First-principles data

At the r2SCAN level, AgInCr4S8 (F-43m) shows an average frequency weighted by the Ag partial VDOS of 92 1/cm, an average frequency weighted by the In partial VDOS of 130 1/cm, an average frequency weighted by the Cr partial VDOS of 234 1/cm and an average frequency weighted by the S partial VDOS of 272 1/cm.
According to r2SCAN+U and HSE06, KFe(HPO3)2 (P63mc) has an elastic tensor component C11 of 179 GPa, an elastic tensor component C12 of 61.4 GPa, an elastic tensor component C13 of 22.9 GPa, an elastic tensor component C33 of 47.0 GPa and an elastic tensor component C44 of 14.7 GPa.
According to r2SCAN, Zr3Ni4Ge4 (Immm) has a λ of 0.21, a relative contribution of the three lowest phonon branches to λ of 17 %, a superconducting transition temperature of 0.00 K, an anisotropic superconducting transition temperature of 0.00 K, an electronic heat capacity coefficient renormalised by electron-phonon coupling of 9.5 mJ/(K² mol of formula units) and a sum of the spin-up and spin-down DOS at the Fermi energy of 0.30 per eV per atom.
According to r2SCAN and r2SCAN+rVV10, AsS2 (C2) (remark: signs depend on the cell's orientation) has an optical-phonon contribution to the Pockels tensor element r22 of 8.52 pm/V, an optical-phonon contribution to the Pockels tensor element r12 of 1.81 pm/V, an optical-phonon contribution to the Pockels tensor element r43 of 0.26 pm/V, an optical-phonon contribution to the Pockels tensor element r61 of 1.70 pm/V, an optical-phonon contribution to the Pockels tensor element r41 of 0.05 pm/V and an optical-phonon contribution to the Pockels tensor element r52 of 0.10 pm/V.
At the r2SCAN+rVV10 and r2SCAN level, Cd3Te2Se (Cc) (remark: signs depend on the cell's orientation) shows a piezoelectric coefficient d31 of 1.9 pC/N, a piezoelectric coefficient d32 of 1.8 pC/N, a piezoelectric coefficient d33 of -3.7 pC/N and a piezoelectric coefficient d35 of 0.1 pC/N.
According to r2SCAN, barium cerate (BaCeO3) (Imma) has a ΔE_hull of 0.0 meV atom⁻¹, a cohesion energy of 6.33 eV atom⁻¹ and a density ρ of 6.30 g cm⁻³. When BaCeO3 (tetragonal perovskite) is measured, the density is 6.363 g/cm³ (theoretical density).
According to r2SCAN+rVV10, copper tungsten sulfide (Cu2WS4) (P-42m) has an average frequency weighted by the Cu partial VDOS of 146 1/cm, an average frequency weighted by the W partial VDOS of 169 1/cm and an average frequency weighted by the S partial VDOS of 278 1/cm.
According to r2SCAN, ordered YAgSe1.5S0.5 (Cm) has a ΔE_hull of 11 meV atom⁻¹, a cohesion energy of 4.53 eV atom⁻¹ and a density ρ of 5.75 g cm⁻³.
At the r2SCAN level, YPdAs (Pnma) shows a root-mean-square displacement of Y along one axis at 0 K of 0.037 Å, a root-mean-square displacement of Pd along one axis at 0 K of 0.043 Å and a root-mean-square displacement of As along one axis at 0 K of 0.039 Å.
According to r2SCAN, ZnGaON (Pmc21) has a Kurtz–Perry effective second-harmonic generation coefficient dKP of 3.28 pm/V, a maximum SHG coefficient d for parallel pump and harmonic polarizations of 7.79 pm/V and a Miller δ of 0.054 pm/V.
At the r2SCAN level, the Se 3d core level of Sb4Se3S3 (P21/m) (reference: 2H-NbSe2, in space group 194) shows a VBM-referenced binding energy (BE) of 53.22 eV, a binding energy shift ΔEB of 0.12 eV, an initial-state core-level shift of -0.03 eV and a screening contribution to ΔEB of 0.14 eV.
According to r2SCAN, Mg3Ti2O7 (Cmc21) has a maximum longitudinal piezoelectric stress coefficient of 3.81 C/m², a largest longitudinal piezoelectric charge coefficient of 24.6 pC/N, a max. piezo charge constant d (shear mode) of 55.6 pC/N, a magnitude of the hydrostatic piezoelectric strain constant of 7.9 pC/N, a highest longitudinal piezoelectric coefficient g of 46.5 mV m/N and a largest electromechanical coupling k_t² of 11.9 %.
According to r2SCAN+SOC, free carriers (electrons) in Sn3As4 (P-43m) (remark: The undoped crystal's own electrons and holes change the coefficient by 10 μV/K or more up to 10¹⁸ per cm³ at 900 K, and the second set's often at heavier doping and lower temperature too. Those values hang on the gap, and on giving electrons and holes the same relaxation time. r2SCAN usually makes a gap too narrow. HSE06 gives these bands a gap of 1.09 eV) has an absolute Seebeck coefficient S(T = 900 K) at doping level N = 1e+18 cm⁻³ of -376 uV/K, an absolute Seebeck coefficient S(T = 900 K) at doping level N = 1e+19 cm⁻³ of -409 uV/K, an absolute Seebeck coefficient S(T = 900 K) at doping level N = 1e+20 cm⁻³ of -231 uV/K and an absolute Seebeck coefficient S(T = 900 K) at doping level N = 1e+21 cm⁻³ of -100 uV/K.
At the r2SCAN level, Ba3Tb2O5Cl2 (I4/mmm) (remark: has imaginary modes; without LO-TO splitting) shows an ω_max(Γ) of 685 1/cm.
At the r2SCAN level, Lu2MoO6 (I-42m) (remark: has imaginary modes) shows a largest imaginary phonon frequency of -75 1/cm, an ω_max of 987 1/cm and a highest LO phonon frequency at Γ of 987 1/cm.
According to r2SCAN, aluminum tetraoxycarbide (Al4CO4) (Cmc21) has a percentage lattice strain Δa/a at 1% volume dilatation of 0.18, a Δb/b (%) per 1% ΔV/V of 0.48 and a percent change in lattice parameter c per 1% change in volume of 0.34.